DFT results

MACE-MPA-0 (machine-learned potential) run on Ta6GeSb in Pm-3, cubic finished: polycrystalline longitudinal sound velocity = 4.681 km s⁻¹, transverse elastic wave velocity in the polycrystal = 2.283 km s⁻¹, ΘD (elastic) = 292.6 K
PET-OMat-S (machine-learned potential) run on Pb2AlNbO6 in Fm-3m, cubic finished: polycrystalline longitudinal sound velocity = 5.785 km s⁻¹, transverse elastic wave velocity in the polycrystal = 3.179 km s⁻¹, ΘD (elastic) = 454.8 K
SevenNet-l3i5 (machine-learned potential) run on Cu6ZnO8 in Fm-3m, cubic finished: polycrystalline longitudinal sound velocity = 5.991 km s⁻¹, transverse elastic wave velocity in the polycrystal = 2.421 km s⁻¹, ΘD (elastic) = 350.4 K
GGA-PBEsol run on MnPd11 in Immm, orthorhombic (remark: not the ground state) finished: polycrystalline longitudinal sound velocity = 4.852 km s⁻¹, transverse elastic wave velocity in the polycrystal = 2.266 km s⁻¹, ΘD (elastic) = 311.7 K
SevenNet-0 (machine-learned potential) run on Nb6GaPb in Pm-3 finished: polycrystalline longitudinal sound velocity = 5.005 km s⁻¹, transverse elastic wave velocity in the polycrystal = 2.261 km s⁻¹, ΘD (elastic) = 287.2 K
PET-OMat-S (machine-learned potential) run on ZrIrCuIn in F-43m finished: polycrystalline longitudinal sound velocity = 4.098 km s⁻¹, transverse elastic wave velocity in the polycrystal = 1.632 km s⁻¹, ΘD (elastic) = 213.1 K
HSE run on V2Al in Fmmm, orthorhombic finished: polycrystalline longitudinal sound velocity = 7.347 km s⁻¹, transverse elastic wave velocity in the polycrystal = 3.947 km s⁻¹, ΘD (elastic) = 548.8 K
GGA-PBEsol run on SrB6 in Pm-3m, cubic finished: polycrystalline longitudinal sound velocity = 9.306 km s⁻¹, transverse elastic wave velocity in the polycrystal = 5.670 km s⁻¹, ΘD (elastic) = 854.2 K [lab value: Debye temperature = 889 K]